Calculations on SnK₂As₂S₆ [No. 147] with HSE06, with r²SCAN's spin-orbit correction yield a calculated absorber energy bandgap (Eg) in the photodiode of 1.93 eV.

With HSE06, without spin-orbit coupling, we obtain for CaB₂C₆ [No. 42] a calculated absorber energy bandgap (Eg) in the photodiode of 1.02 eV.

Calculations on In₆S₇ [No. 11] (wavelength: 850, thickness: 600, diameter: 5, bias: 1.2, gap: HSE06, bands: hse06, electron mobility: 2300, hole mobility: 1200) with HSE06, with r²SCAN's spin-orbit correction (remark: with an input set by hand) yield a calculated absorber energy bandgap (Eg) in the photodiode of 0.69 eV.

Calculations on W₂Bi₂O₉ [No. 60] with HSE06, with r²SCAN's spin-orbit correction yield a calculated absorber energy bandgap (Eg) in the photodiode of 3.49 eV.

With HSE06, with r²SCAN's spin-orbit correction, we obtain for BaTe₄O₉ [No. 15] a calculated absorber energy bandgap (Eg) in the photodiode of 4.23 eV.

With HSE06, with r²SCAN's spin-orbit correction and a shift set by hand, we obtain for Mg2ZnTe3 [Cc] (wavelength: 355, thickness: 2000, diameter: 80, bias: 5, gap: HSE06, bands: semilocal, hole mobility: 270, shift: 0.58) (remark: with an input set by hand) a calculated absorber energy bandgap (Eg) in the photodiode of 3.26 eV.

With HSE06, with r²SCAN's spin-orbit correction, we obtain for Mg₂Te₃O₈ [No. 15] a calculated absorber energy bandgap (Eg) in the photodiode of 4.76 eV.

With G₀W₀@r²SCAN, with r²SCAN's spin-orbit correction, we obtain for In₂Ag₂TeS₃ [No. 5] (wavelength: 940, thickness: 600, diameter: 5, bias: 1.2, gap: G0W0, bands: hse06) a calculated absorber energy bandgap (Eg) in the photodiode of 1.33 eV.

Calculations on Zr3GeO8 [I-42m] with HSE06, with r²SCAN's spin-orbit correction yield a calculated absorber energy bandgap (Eg) in the photodiode of 5.72 eV.

With HSE06, with r²SCAN's spin-orbit correction, we obtain for Zn₂Pb₃O₈ [No. 12] a calculated absorber energy bandgap (Eg) in the photodiode of 1.35 eV.

With HSE06, with r²SCAN's spin-orbit correction, we obtain for ZnAg₂SiTe₄ [No. 82] a calculated absorber energy bandgap (Eg) in the photodiode of 1.39 eV.

With HSE06, with r²SCAN's spin-orbit correction, we obtain for ZnHg₂S₃ [No. 36] a calculated absorber energy bandgap (Eg) in the photodiode of 1.23 eV.